Calculated properties

[GGA-PBE] Ba2ZrSnO6 [Fm-3m], +2% biaxial strain in the (001) plane, other dimensions held: mean distance to the closest neighbouring atom = 2.300 Å, shortest Zr–neighbor distance in the first coordination shell = 2.109 Å, distance from zirconium to the furthest atom in its first coordination sphere = 2.145 Å
[GGA-PBE] hafnium disulfide, free-standing 2D crystal, +1% uniaxial strain along a shortest lattice vector: mean distance to the closest neighbouring atom = 2.553 Å, thickness between the outermost atoms = 2.877 Å, shortest Hf–neighbor distance in the first coordination shell = 2.553 Å, distance from hafnium to the furthest atom in its first coordination sphere = 2.562 Å, in-plane transverse strain = -0.187 %
[GGA-PBEsol] aluminum nitride, free-standing 2D crystal, -1.6% uniaxial strain along a shortest lattice vector: mean distance to the closest neighbouring atom = 1.790 Å, thickness between the outermost atoms = 0.000 Å, shortest N–neighbor distance in the first coordination shell = 1.790 Å, distance from nitrogen to the furthest atom in its first coordination sphere = 1.795 Å, in-plane transverse strain = 0.749 %
[PBE+D3(BJ)] TiMo3Se4Te4 [P3m1], +2% biaxial strain in the (0001) plane, other dimensions held: mean distance to the closest neighbouring atom = 2.626 Å, shortest Se–neighbor distance in the first coordination shell = 2.525 Å, distance from selenium to the furthest atom in its first coordination sphere = 2.574 Å
[GGA-PBE] CaAu2ZrSe4 [Imm2], on the lattice of PbAu2ZrSe4: mean distance to the closest neighbouring atom = 2.669 Å, mean distance d_avg of the 5 nearest atoms from the Ca site = 2.932 Å
[r²SCAN] HgGeBr6, sheet: mean distance to the closest neighbouring atom = 2.542 Å, thickness between the outermost atoms = 2.965 Å, unit-cell parameter a = 6.801 Å, mean distance d_avg of the 6 nearest atoms from the Hg site = 2.820 Å
[GGA-PBEsol] LiAu2 [P6/mmm] (remark: doubtful): mean distance to the closest neighbouring atom = 2.696 Å, mean distance d_avg of the 11 nearest atoms from the Au site = 2.868 Å
[r²SCAN] Ti5SiC6 [P31m], on the lattice of Sn5SiC6: mean distance to the closest neighbouring atom = 2.080 Å, mean distance d_avg of the 4 nearest atoms from the Ti site = 2.160 Å
[GGA-PBEsol] ordered Sn0.25Ge0.375Si0.375 [Cm], +2.4% uniaxial strain along [100], other dimensions held: mean distance to the closest neighbouring atom = 2.462 Å, shortest Sn–neighbor distance in the first coordination shell = 2.556 Å, distance from tin to the furthest atom in its first coordination sphere = 2.803 Å
[GGA-PBE] Si2CGe [Pmm2], +4.5% shear strain between [100] and [001]: mean distance to the closest neighbouring atom = 2.087 Å, shortest C–neighbor distance in the first coordination shell = 1.973 Å, distance from carbon to the furthest atom in its first coordination sphere = 2.107 Å
[GGA-PBEsol] Mg3MnO4 [C2/m], +1.5% uniaxial strain along [001], other dimensions held: mean distance to the closest neighbouring atom = 2.120 Å, shortest Mg–neighbor distance in the first coordination shell = 2.097 Å, distance from magnesium to the furthest atom in its first coordination sphere = 2.153 Å
[GGA-PBE] LiPSe2 [Cc], +2.4% biaxial strain in the (100) plane, other dimensions held: mean distance to the closest neighbouring atom = 2.412 Å, shortest P–neighbor distance in the first coordination shell = 2.237 Å, distance from phosphorus to the furthest atom in its first coordination sphere = 2.377 Å
[r²SCAN] ScPdSn [F-43m], on the lattice of ThPdSn: mean distance to the closest neighbouring atom = 2.935 Å, mean distance d_avg of the 4 nearest atoms from the Sc site = 2.935 Å
[GGA-PBEsol] WMoO6 [P4/nmm], +1% biaxial strain in the (110) plane, other dimensions held: mean distance to the closest neighbouring atom = 1.806 Å, shortest W–neighbor distance in the first coordination shell = 1.737 Å, distance from tungsten to the furthest atom in its first coordination sphere = 1.913 Å
[r²SCAN] Ga4TeSeS2, free-standing 2D crystal: mean distance to the closest neighbouring atom = 2.398 Å, thickness between the outermost atoms = 4.994 Å, unit-cell parameter a = 3.769 Å, unit cell dimension b = 6.480 Å, mean distance d_avg of the 4 nearest atoms from the Ga site = 2.449 Å
[GGA-PBEsol] ordered HfSe1.5Te0.5, free-standing 2D crystal, +2.4% biaxial strain in its plane: mean distance to the closest neighbouring atom = 2.699 Å, thickness between the outermost atoms = 3.325 Å, shortest Se–neighbor distance in the first coordination shell = 2.652 Å, distance from selenium to the furthest atom in its first coordination sphere = 2.681 Å
[GGA-PBEsol] Ba5P4 [Pnma], +1.6% uniaxial strain along [001], other dimensions held: mean distance to the closest neighbouring atom = 2.988 Å, shortest Ba–neighbor distance in the first coordination shell = 3.167 Å, distance from barium to the furthest atom in its first coordination sphere = 4.031 Å
[GGA-PBE] HfNbO4 [Pmn21], on the lattice of HfTiO4: mean distance to the closest neighbouring atom = 2.014 Å, mean distance d_avg of the 6 nearest atoms from the Nb site = 2.038 Å
[GGA-PBEsol] NaLiFe2Sb2 [P4mm], on the lattice of NaLiFe2As2: mean distance to the closest neighbouring atom = 2.570 Å, mean distance d_avg of the 4 nearest atoms from the Sb site = 2.490 Å
[GGA-PBEsol] tin disulfide, free-standing 2D crystal, +2% biaxial strain in its plane: mean distance to the closest neighbouring atom = 2.587 Å, thickness between the outermost atoms = 2.896 Å, shortest Sn–neighbor distance in the first coordination shell = 2.587 Å, distance from tin to the furthest atom in its first coordination sphere = 2.587 Å
[LDA] MnFeNi6 [P4/mmm], +3% uniaxial strain along [001], other dimensions held: mean distance to the closest neighbouring atom = 2.437 Å, shortest Ni–neighbor distance in the first coordination shell = 2.428 Å, distance from nickel to the furthest atom in its first coordination sphere = 2.490 Å
[GGA-PBEsol] B2NAs [P3m1], on the lattice of B2NP: mean distance to the closest neighbouring atom = 1.667 Å, mean distance d_avg of the 4 nearest atoms from the As site = 1.909 Å
[GGA-PBE] CdSnO2 [P4/mmm], on the lattice of CdZnO2: mean distance to the closest neighbouring atom = 2.293 Å, mean distance d_avg of the 6 nearest atoms from the Sn site = 2.299 Å
[GGA-PBE] ordered Nb0.5Ta0.5C [P4/mmm], on the lattice of VTaC2: mean distance to the closest neighbouring atom = 2.169 Å, mean distance d_avg of the 6 nearest atoms from the Nb site = 2.177 Å